With HSE06+D3, we obtain for monoclinic C2H6Hg2O6S2 [#15] (at 6 GPa) a cell volume per atom of 10 Å3/atom.